DFT results

When the reaction B-O + H2 → B-H + H-O of one molecule with one B-O bond in amorphous Si30B8O72 (borosilicate glass, 4 B : 15 Si) (product state, one 1.38 Å B–O bond chosen for a low-energy product, attacked B bonded to 3 O, leaving O bonded to 2 B at 130° to the reacting bond) is calculated with r2SCAN+rVV10 (remark: the glass is a bond-switching model), the d(B–O) between the attacked and leaving atoms is 2.69 angstrom, the separation between the B under attack and the incoming molecule's attacking H is 1.20 angstrom, the distance between the attacking H of the molecule and the transferred H is 3.21 angstrom and the distance of the transferred hydrogen atom from the leaving oxygen atom is 0.97 angstrom.
When the reaction B-O + H2S → B-SH + H-O of one molecule with one B-O bond in borophosphosilicate glass with three B and two P to 14 Si (modelled as Si28B6P4O75) (at one 1.35 Å bond picked as typical, with the attacked B bonded to 3 O, and the leaving O to 1 B and 1 Si at an angle of 142° to the bond, with the molecule beside it, before it reacts) is calculated with r2SCAN+rVV10 (remark: the glass is a bond-switching model), the d(B–O) between the attacked and leaving atoms is 1.35 angstrom, the B···S separation of the attacked centre and the guest molecule's S is 4.31 angstrom, the distance between the attacking molecule's sulfur and the transferring hydrogen is 1.34 angstrom and the distance of the transferred hydrogen atom from the leaving oxygen atom is 4.65 angstrom.